crystal, symmetry, system, functional, remark, isotropic ¹¹⁹Sn hyperfine coupling a [MHz], axial ¹¹⁹Sn hyperfine coupling b (A∥ = a + 2b) [MHz]
rutile SnO2, P42/mnm, "Zn replacing Sn, charge +2, spin 2, about C2v symmetry, nucleus: Sn with 6 O at 2.01 to 2.16 Å, 2.16 Å from the atom with the most spin, mean of 2 alike", DFT-HSE06, "a lower, rearranged state exists; the isotropic part lacks core polarization", 37.3, 1.30